Simulation summary

r2SCAN+rVV10//rev-vdW-DF2 gives the surface step Ni(CH<sub>2</sub>CHCH<sub>2</sub>)<sub>2</sub>(ads) → Ni(CH<sub>2</sub>CHCH<sub>2</sub>)(ads) + CH<sub>2</sub>CHCH<sub>2</sub>(ads) on Ni/Si-terminated NiSi(111) with a preadsorbed N(CH<sub>3</sub>)<sub>2</sub> coverage of 2.6 nm⁻² (1.16 nm² cell) (remark: the same calculation in rev-vdW-DF2 missed its lab check on clean surfaces' barriers; the layer rearranges into a higher form than its reference, and a lower one may exist; no saddle was found on the path) an energy barrier of the proposed pathway from the adsorbed reactant of 0.34 eV. rev-vdW-DF2 predicts that H<sub>2</sub>* dissociation to 2 H* on Rh(100) (remark: this method missed its lab check; it probably has a faster way to split; no saddle was found on the path) has an energy barrier of the proposed pathway from the adsorbed reactant of 0.01 eV and a highest energy on the proposed pathway, relative to the vapor-phase reactant of -0.04 eV. RPBE//rev-vdW-DF2 gives the reaction Ru(cod)(CO)3* → Ru(cod)(CO)2* + CO* on Ru(0001) precovered with 1.3 cod per nm² (1.59 nm² cell, cod: 1,5-cyclooctadiene) (remark: an adsorbed state may be short-lived; no saddle, as the path falls straight to the products; the top lies below the separated reactants or products) an energy barrier of the proposed pathway from the adsorbed reactant of -0.14 eV.